Calculated properties

[r2SCAN meta-GGA] orthorhombic FeSe₂(0 1 0) surface, Se termination above Fe: outward relaxation of surface Se atoms relative to the slab center = 0.03 Å
[r2SCAN meta-GGA] La2Cu2In (P4/mbm), (100) surface, ending in half a plane of In over Cu: outward relaxation of surface In atoms relative to the slab center = -0.31 Å